DFT results

- BaMg3SnN4 (Cm): PBEsol Θ_D (elastic) 474.3 K
- MgCd4Te5 (I-4): PBEsol Θ_D (elastic) 162.9 K
- Zn₃Ba₃AsP₂H₃ (R3, #146): PBEsol Θ_D (elastic) 332.9 K
- Zn₂GeTe₄ (I4̄2m, #121): PBEsol Θ_D (elastic) 191.7 K
- intermetallic WPtNi (I4mm, #107): PBEsol Θ_D (elastic) 369.4 K
- AlGa₂AsN₂ (P3m1, #156): PBEsol Θ_D (elastic) 390.0 K
- Co3IrSb4TeSe3 (R3): PET-OMat-S (machine-learned potential) Θ_D (elastic) 339.9 K
- lithium iridium selenide LiIrSe₂ (R3̄m, #166): PBEsol Θ_D (elastic) 226.5 K
- BiAl₂SbO₈ (Cmmm, #65): PBEsol Θ_D (elastic) 604.3 K
- Ag2ZnSiTe4 (I-4): PBEsol Θ_D (elastic) 190.9 K
- WSiGe (P3₂12, #153): HSE06 Θ_D (elastic) 489.5 K
- ZrTi3Se8 (Cm): GFN1-xTB (tight binding) Θ_D (elastic) 228.4 K
- vanadium sulfide VS (P6̄m2, #187): PBEsol Θ_D (elastic) 697.8 K
- Al₅GaP₅As (Cm, #8): PET-OMat-S (machine-learned potential) Θ_D (elastic) 481.1 K
- Li3BiS4 (I-42m): PBEsol Θ_D (elastic) 212.9 K
- intermetallic Pt₂AgIn (P4/mmm, #123): LDA Θ_D (elastic) 278.8 K
- sodium lanthanum bismuth oxide NaLaBi₂O₆ (R3, #146): PBEsol Θ_D (elastic) 314.2 K
- cesium silver phosphide Cs₃Ag₃P₂ (R3̄m, #166): PBEsol Θ_D (elastic) 134.3 K
- Ba₂SiS₄ (P2₁/m, #11): PBEsol Θ_D (elastic) 241.4 K
- BeCuAlSe3 (Cm): PBEsol Θ_D (elastic) 333.2 K
- Mg₃K₂GeP₄ (C222, #21): PBEsol Θ_D (elastic) 272.4 K
- yttrium gold silicide YAuSi (P6̄m2, #187): r2SCAN (remark: doubtful: it relaxed to a cell whose proportions differ from the given one's by over 8%) Θ_D (elastic) 296.0 K
- intermetallic ZrWMo (I4mm, #107): PBEsol Θ_D (elastic) 355.2 K
- intermetallic Ni₄CuAgAl₆ (C2/m, #12): PBEsol Θ_D (elastic) 456.1 K